Computed values

Formula	Space group	Theory	Electronic DOS in a window of about ±0.2 eV centered on the Fermi energy [states/eV per atom]
orthorhombic LaZn2GeC	Cmcm	v2-sregTM	0.419